Calculations on Ca2IrPdZn (space group Imm2) with r2SCAN meta-GGA yield an energy of formation of -0.6 eV/atom.
Calculations on ScMoO$_{4}$ (space group Pbcn) with r2SCAN+U yield a percent change of axes for 1 percent of volume (a) of 0.38, a percent change of axes for 1 percent of volume (b) of 0.38 and a percent change of axes for 1 percent of volume (c) of 0.24.
Calculations on CsFePO$_{4}$·6H$_{2}$O (space group Imm2) with HSE06 hybrid DFT yield an electronic permittivity of 2.27, a refractive index of 1.51, a birefringence of 0.003, a reflectance below the gap of 0.041 and an electronic polarisability of 18.0 Å³ per formula unit.
Calculations on PtSi$_{3}$As$_{2}$ (space group P1) with r2SCAN + SOC (remark: The undoped crystal's own electrons and holes change the coefficient by 10 μV/K or more up to 10¹⁸ per cm³ at 600 K and up to 10¹⁹ at 900 K, and the second set's often at heavier doping and lower temperature too. Those values, of which some even have their sign reversed, hang on the gap, and on giving electrons and holes the same relaxation time. r2SCAN usually makes a gap too narrow. HSE06 gives these bands a gap of 0.76 eV) yield a undoped conductivity over relaxation time (300 K) of 9.7e-05 ×10¹⁸ per Ω m s, a undoped conductivity over relaxation time (600 K) of 0.047 ×10¹⁸ per Ω m s and a undoped conductivity over relaxation time (900 K) of 0.52 ×10¹⁸ per Ω m s.